DFT results

[DD-PBE0 on HSE06 geometries] zinc-blende SiGe, complex of germanium-site phosphorus and a silicon-site vacancy, an ordered alloy, charge -1, spin 1, about C3v symmetry, nucleus: Ge with 3 Si at 2.41 to 2.43 Å, with the most spin, mean of 3 alike (remark: the ground state is unsure; the isotropic part lacks core polarization): ⁷³Ge isotropic HF parameter a = -102 MHz, uniaxial part (A∥ − A_iso)/2 of the Ge-73 hyperfine tensor = -5.70 MHz